triclinic Ge4SeS3 (P-1), Ge-site Si, ordered-alloy cell, site 2i, S coordination number 3, mean interatomic distance to these S atoms 2.44 Å | HSE06 | shortest Si–S separation, defect charge +2 2.04 Å | Si dopant offset from the lattice site at q = +2 1.10 Å | shortest Si–S separation, defect charge +1 2.18 Å | Si dopant offset from the lattice site at q = +1 0.31 Å | shortest Si–S separation, defect charge 0 2.30 Å | Si dopant offset from the lattice site at q = 0 0.09 Å
ligand swap between (cod)Ru(CH2CHCH2)2 and SiH2Cl2 in the gas phase, forming (cod)Ru(CH2CHCH2)Cl + SiH2ClCH2CHCH2, cod: 1,5-cyclooctadiene | transition-state theory with Eckart tunneling on PBE0-D3(BJ)//ωB97X-D3(BJ) (remark: not checked against measurements; part of the path wasn't followed, so the barrier may be higher) | log₁₀[k∞(100 °C)/(cm³ molec⁻¹ s⁻¹)] -33.3 | log₁₀[k∞(200 °C)/(cm³ molec⁻¹ s⁻¹)] -29.4 | log₁₀[k∞(300 °C)/(cm³ molec⁻¹ s⁻¹)] -26.9 | log₁₀[k∞(400 °C)/(cm³ molec⁻¹ s⁻¹)] -25.1
orthorhombic TiSi (Pnma), one I atom captured by the Si monovacancy | PBEsol on rescaled r²SCAN geometries (remark: not checked against measurements; the lowest interstitial has a host atom off its site, which may take a high barrier to reach; in the undisturbed crystal it would dissolve less, bind to vacancies much more strongly and perhaps move faster; the small cell strains the interstitial, raising its energy) | log10 of the vacancy concentration per host atom required to trap 50% of the I at 100 °C -87.7 | log10 of the vacancy concentration per host atom required to trap 50% of the I at 400 °C -48.5 | log10 of the vacancy concentration per host atom required to trap 50% of the I at 800 °C -30.3
a-InGaZnO4 (low density, 5.53 g/cc), O atom (neighbours Zn at 1.96 Å (which has 4 O), Zn at 2.09 Å (4 O), In at 2.11 Å (5 O), In at 2.30 Å (5 O)), defect-free quenched configuration #7, spectral broadening 1 eV, measured ZnO peak used as the energy calibration standard | r²SCAN with half a core hole (remark: not checked against measurements; a learned potential made the glass) | O K-edge absorption intensity at the top of peak 1 of 2 (as a cross section) 1.10 Mb | O K-edge XANES peak height (absolute cross section, 2nd of 2 peaks) 1.21 Mb
cubic BAs (F-43m), As-site Cl, 1×10²⁰ cm⁻³ of defects in the +2 charge state, neglecting phonon-carrier scattering | HSE06 (partly with r²SCAN force constants) + T-matrix and Boltzmann transport (remark: the same calculation in r2SCAN missed its lab check on dopants that give free carriers; from a small supercell, whose images affect the defect strongly; rough, as an atom is too loosely held to be harmonic) | lattice contribution to thermal conductivity at 300 K including boundary scattering with Lb = 20 nm 17.9 W m⁻¹ K⁻¹ | lattice contribution to thermal conductivity at 300 K including boundary scattering with Lb = 100 nm 40.6 W m⁻¹ K⁻¹ | lattice contribution to thermal conductivity at 300 K including boundary scattering with Lb = 1000 nm 61.2 W m⁻¹ K⁻¹
monoclinic HfO2 (P21/c), defect pair of Hf-site Lu and Hf-site Nb, charge +1, spin 1/2, about C1 symmetry, nucleus: Lu with 7 O at 2.15 to 2.33 Å, part of the defect, 2.33 Å from the atom with the most spin | DD-PBE0 on HSE06 geometries | N↑ − N↓ in the atom's Voronoi cell -0.002 electrons
V_N + O near the HfO2/GaN(0001) interface, 1.5 Å into the GaN from its (0001) gallium-face interface with HfO2 (interface 1) | HSE06 (remark: one site in one model; not checked against measurements) | energy gain on capture of a free O atom (positive if bound) without change of the charge state 0 7.30 eV
a shorted capacitor of tetragonal (P4mm) BaTiO3 (001) between Pt(001) electrodes, 17 cation planes thick, ending in TiO2, fcc Pt strained to fit the film, abrupt single-domain model, with Hf in place of all the outermost cations at its top interface, polarized toward the top interface | HSE06 band edges on the r²SCAN+rVV10 line-up (remark: this method missed its lab check) | Schottky barrier for electrons ΦBn (P away from the contact) 0.75 eV | φBn at the interface where P points from the film into the electrode 1.02 eV | p-type SBH (polarization away from the interface) 2.59 eV | hole barrier Φh at the interface with positive bound polarization charge 2.32 eV
aqueous-phase acidic hydrolysis of the silicon–nitrogen bond by H3O⁺ in silicon nitride modeled as the Si(OH)3-NHSiH3 cluster, associative pathway, 6 additional explicit waters, etchant concentration 1 mol/L | ωB97M-V/SMD//B3LYP-D4 (remark: this method missed its lab check; the change with temperature is unreliable; ωB97M-V's Si-N barriers are far below those from measured etch rates) | free energy of activation ΔG_act (80 °C, max. rise from reactants or any prior minimum) 45.9 kJ mol⁻¹ | log₁₀(k_TST/s⁻¹) per bond (80 °C, [etchant] = 1 M) 6.1 | free energy of activation ΔG_act (160 °C, max. rise from reactants or any prior minimum) 62.6 kJ mol⁻¹ | log₁₀(k_TST/s⁻¹) per bond (160 °C, [etchant] = 1 M) 5.4
amorphous indium gallium oxide with an atomic In:Ga ratio of 1:2, Ga atom (bonded to 4 O; to 5 O without the defect; 3.72 Å from the defect) at an O vacancy with one H 3.4 Å away (charge +1; as H on metal; the missing O was bonded to 1 In and 3 Ga; the metals nearest to the vacant site are Ga at 1.8 Å, Ga at 2.0 Å, Ga at 2.2 Å, In at 2.7 Å and Ga at 3.3 Å) | r²SCAN (remark: not checked against measurements; a learned potential made the glass; without the cell's charged background, about 0.2 eV higher per unit of positive charge; with the core hole its sign may differ) | initial-state Ga 1s core-level binding energy shift relative to the Ga average in the defect-free film -0.37 eV | Ga 1s binding energy shift without final-state effects, relative to the same atom in the absence of the defect -0.09 eV
elementary step SiH3CH3* → SiH2CH3* + H* on the Si-terminated (110) surface of Mo3Si at a preadsorbed Si coverage of 17.7 nm⁻², 1.35 nm² surface supercell | r²SCAN+rVV10//rev-vdW-DF2 (remark: the same calculation in rev-vdW-DF2 missed its lab check on clean surfaces' barriers; the search may have missed a lower arrangement of the layer) | forward barrier Ea,fwd, referenced to the adsorbed reactant 0.71 eV | transition-state energy referenced to the vapor-phase reactant 0.30 eV
amorphous In-Ga-Zn-O (In:Ga:Zn = 1:3:2), O atom (neighbours Ga at 1.93 Å (which has 5 O), Ga at 1.99 Å (5 O), Ga at 2.03 Å (4 O), In at 2.28 Å (5 O); 2.35 Å from the defect) at an O vacancy (charge 0; the missing O was bonded to 1 In and 2 Ga; nearest metals Ga at 1.6 Å, Ga at 1.8 Å, In at 2.5 Å, Ga at 3.0 Å and Zn at 3.2 Å) | r²SCAN with a full core hole (remark: such values missed their lab check; a learned potential made the glass) | O K-edge absorption onset shift relative to the same atom without the defect -0.56 eV | change in oxygen K-edge X-ray absorption centroid energy from that of the same atom without the defect -0.41 eV
alpha-Al2O3 (R-3c), Mg on Al's site next to Y on Al's site, charge +1, spin 1, about C1 symmetry, nucleus: Y with 8 O at 2.07 to 3.04 Å, part of the defect, 3.11 Å from the atom with the most spin | PBEsol on HSE06 geometries (remark: the isotropic part lacks core polarization) | ⁸⁹Y isotropic hyperfine coupling constant -6.44 MHz | anisotropic ⁸⁹Y hyperfine parameter b (A∥ = a + 2b) -2.86 MHz
hydroxylated monoclinic ZrO2(001), with 7.5 bridging OH per nm², after replacing 5.6 OH per nm² by F, removal of one surface atom as ZrF4(g), surface unit cell of 1.07 nm² | HSE06//r²SCAN+rVV10 (remark: not checked against measurements; an upper bound) | lowest removal energy found among the sites, with any ligands supplied by the surface 4.44 eV
amorphous indium zinc oxide with an atomic In:Zn ratio of 5:1, O atom (neighbours Zn at 1.92 Å (which has 4 O), In at 2.05 Å (5 O), In at 2.12 Å (5 O); 2.47 Å from the defect) at an O vacancy (charge +2; the missing O was bonded to 3 In; nearest metals In at 2.2 Å, In at 2.4 Å, In at 2.7 Å, Zn at 2.9 Å and In at 3.4 Å), spectrum broadened by 1 eV, photon energies calibrated using the experimental ZnO peak | LAK with a full core hole on r²SCAN geometries (remark: such values missed their lab check; a learned potential made the glass) | O K-edge absorption onset at a cross section of 0.25 Mb 530.93 eV | center of mass of the O K-edge XAS spectrum between 528 and 548 eV 538.39 eV | energy of the 1st of 3 peaks in the oxygen K-edge X-ray absorption spectrum 533.9 eV | O K-edge absorption peak energy (2nd of 3 peaks) 542.3 eV | energy of the 3rd of 3 absorption maxima at the oxygen K edge 544.5 eV
anatase TiO2 (I41/amd), vanadium (V, which isn't a vacancy) on Ti's site, charge -1, spin 1, about C2v symmetry, nucleus: O with 2 Ti at 1.88 to 1.95 Å and 1 V at 1.97 Å, 1.97 Å from the atom with the most spin, mean of 2 alike | PBEsol on HSE06 geometries (remark: the sign means little, as η is near 1) | ¹⁷O NQCC -1.49 MHz